formula; system; theory; remark; quadrupole coupling C_Q of ¹⁷O [MHz]; field-gradient asymmetry η
amorphous 3:1:1 indium-gallium-zinc oxide; "O atom (bonded to 3 In; 2.44 Å from the defect) at interstitial H (charge -1; as H on metal; nearest metals Zn at 1.6 Å, In at 1.9 Å, In at 2.3 Å, Zn at 3.0 Å and Zn at 3.5 Å)"; r2SCAN meta-GGA; "such values missed their lab check; a learned potential made the glass; usually not the lowest form at this charge"; 3.67; 0.29